Formula; Case; Method; Remark; Harmonic wavenumber (intensity-weighted mean) [cm-1]
amorphous SiO₂ surface carrying 4.1 × 10¹⁴ OH/cm²; "band of the O-H stretch of hydrogen-bonded OH bonded to Si (the higher in wavenumber of 2 such; 2 modes per cell), A_cell = 1.5 nm²"; GGA-PBEsol; "such values missed their lab check in r2SCAN+rVV10; one small patch, and a learned potential made the glass"; 3381